Computed values

Calculations on interstitial O in amorphous In-Ga oxide (In:Ga = 3:1) (at a site where it rests at charge 0 as a peroxide ion, with O bonded to Ga at 2.07 Å, In at 2.25 Å, In at 2.61 Å, and O bonded to In at 2.05 Å, In at 2.19 Å, Fermi level at the conduction band minimum, against ½O2) with r2SCAN (remark: a learned potential made the glass; not checked against measurements, and a related check on crystals missed; a single hole may be bound too weakly; one site in one model) yield a formation energy (charge -1) of 0.66 eV.
Calculations on CHCC adsorbed on Al/Co-terminated CoAl(110) with RPBE//rev-vdW-DF2 (remark: the same calculation in rev-vdW-DF2 missed its lab check) yield a formation energy (against CH4(g) and H2(g)) of 5.42 eV.
With rev-vdW-DF2, we obtain for the Ti(CH₃)₂ adsorbate on (021)-oriented C49 TiSi₂ terminated by its Si plane (lattice constants a < c < b) (remark: this method missed its lab check; a bond is so stretched that an adsorbate may be little more than its pieces) a formation energy (against Ti(s), CH4(g) and H2(g)) of 0.03 eV.
With DD-PBE0, we obtain for nitrogen substituting for oxygen in amorphous indium gallium zinc oxide (In:Ga:Zn = 10:1:1) (O position with first-shell Ga at 1.84, 1.86 Å and Zn at 1.94 Å in the undefected host, E_F at the CB minimum, (1/2)N₂ and (1/2)O₂ as energy references) (remark: a learned potential made the glass; not checked against measurements, and a related check on crystals missed; one site in one model; includes a lasting rearrangement of the glass) a formation energy (charge +1) of 4.46 eV and a formation energy (charge -1) of 3.88 eV.